Computed values

With DFT (r2SCAN), we obtain for Ga5Ir3Sc2 [Cmc21, #36] a 3d-projected electron count per Sc site in the occupied bands of 1.8, a centroid of the occupied Sc 3d PDOS (EF = 0) of -2.41 eV, a 5d-projected electron count per Ir site in the occupied bands of 8.1, a centroid of the occupied Ir 5d PDOS (EF = 0) of -2.89 eV, a 4s-projected electron count per Ga site in the occupied bands of 1.1 and a centroid of the occupied Ga 4s PDOS (EF = 0) of -7.05 eV.

Calculations on Au2K8OSe [Cmmm, #65] with DFT (r2SCAN) yield a principal EFG component Vzz at the O site of 0.93 ×10²¹ V/m², a η of the EFG at O of 0.12, a magnitude of CQ(O) of 0.578 MHz, a highest pure quadrupole resonance frequency of oxygen of 0.173 MHz, a principal EFG component Vzz at the Se site of -7.47 ×10²¹ V/m² and a η of the EFG at Se of 0.51.

Calculations on CdCl6K2Tl2 [C2/m, #12] with r²SCAN+rVV10 yield an average Bader charge of K of 0.85 e, an average Bader charge of Tl of 0.74 e, an average Bader charge of Cd of 1.22 e and an average Bader charge of Cl of -0.73 e.

Calculations on BrClS2Sc2 [Pmm2, #25] with r²SCAN+rVV10 yield a hole mass along the a-axis of 0.37 mₑ, a hole effective mass along the b axis of 0.72 mₑ and an effective hole mass along the crystallographic c axis of 18 mₑ.

Calculations on CuMgPt2 [P4/mmm, #123] with DFT (r2SCAN) yield a magnitude of CQ(Cu) of 9.05 MHz and a highest pure quadrupole resonance frequency of copper of 4.52 MHz.

Calculations on AlIn3Y6 [P21/m, #11] with DFT (r2SCAN) yield an enthalpy of formation of -0.5 eV per atom.

Calculations on CsF3O2W [Imma, #74] with DFT (r2SCAN) yield an electron density-of-states effective mass of 5.8 mₑ, an effective density of states for electrons at T = 300 K of 3.5e+20 cm⁻³, a splitting between the lowest and second-lowest conduction bands of 0.03 eV, a mh* of 4.5 mₑ, a valence-band density-of-states effective mass of 7.6 mₑ and an effective DOS Nv (T = 300 K) of 5.2e+20 cm⁻³.

Calculations on IrNi [P4/nmm, #129] with DFT (r2SCAN) yield a density of states at the Fermi level with spin-orbit coupling of 1.17 per eV per atom and a cohesive energy with SOC of 5.43 eV per atom.

With r²SCAN+rVV10 shifted to the HSE06 gap, we obtain for C24H27N3O8SZn [P1, #1] a real part of the refractive index at 589 nm with the electric field 42° off the b axis of 1.61, a refractive index n at 16° from [100] (λ = 589 nm) of 1.82 and a real part of the refractive index at 589 nm with the electric field 49° off the b axis of 2.09.

Calculations on K6Co2O5 [P42/mnm] with r²SCAN+U yield a principal EFG component Vzz at the Co site of 5.23 ×10²¹ V/m², a η of the EFG at Co of 0.35, a magnitude of CQ(Co) of 53.1 MHz and a highest pure quadrupole resonance frequency of cobalt of 11.2 MHz.

With r²SCAN+rVV10, we obtain for AgCaLaSSe2 [Cmcm, #63] an average volume per atom of 25 Å³ per atom.

With r²SCAN+rVV10, we obtain for C3FeO3S [P-1, #2] an E_hull of 300 meV/atom, an E_coh of 5.62 eV per atom and a ρ of 2.24 g/cm³.